First-principles data

[PBEsol] Ba4La3YTe8 [R-3m], Ca incorporated on the Ba sublattice (site 1 of 2), 1/8 substitution: average DOS within approximately ±0.4 eV of the Fermi level = 0.510 states/eV per atom
[MGGAC] ilmenite-type ZnSnO3, Cd incorporated on the Sn sublattice, with 25% cadmium: total spin moment per cell = 1.998 μB, maximum atom-resolved spin moment = 0.287 μB
[SOGGA] PuCl3, sheet: work function Φ = 5.3 eV
[SG4] Sc2SbSe [Pnma], Sn substituting for Sb, 1 in 8 (remark: doubtful: it includes the strain energy of another functional's geometry): substitutional energy = 0.7 eV
[LDA] Pd3Ag4 [Immm], (100) surface, 7.0 Å film: work function Φ = 4.9 eV
[MS-B86bl] Y4IrIn [F-43m] (remark: doubtful: it includes the strain energy of another functional's geometry): enthalpy of formation = -0.6 eV per atom
[LDA] L12 PtCu3, Fe incorporated on the Pt sublattice, with 25% iron: average DOS within approximately ±0.4 eV of the Fermi level = 0.525 states/eV per atom, spin polarization P close to the Fermi level = -43.47 %, total spin moment per cell = 3.113 μB, maximum atom-resolved spin moment = 2.656 μB
[HSE06] GdB2 [P6/mmm], (11-20) surface, 4.9 Å film: average DOS within approximately ±0.2 eV of the Fermi level = 0.290 states/eV per atom, spin polarization P close to the Fermi level = 36.24 %, maximum atom-resolved spin moment = 7.134 μB
[r²SCAN] Fr2NaTlCl6 [Fm-3m], Hg substituting for Na, 1 in 4: substitutional energy = 3.1 eV
[PET-MAD-S 1.6 (machine-learned potential)] Ta2WGe3Si3 [C2]: G_VRH = 132.9 GPa, polycrystalline Young's modulus (Hill) = 312.9 GPa, Voigt-Reuss-Hill Poisson ratio ν_VRH = 0.178, v_L (polycrystal) = 5.645 km/s, polycrystalline transverse sound velocity = 3.534 km/s, elastic-constant Debye temperature T_D = 473.0 K
[HSE06] BaCaAs2 [P-6m2], (11-20) surface, 14.2 Å film (remark: doubtful: it includes the strain energy of another functional's geometry): surface energy per unit area = 0.8 J/m^2
[HSE06] MgYNiCu (110) surface [F-43m], slab thickness = 11.4 Å: average DOS within approximately ±0.2 eV of the Fermi level = 0.562 states/eV per atom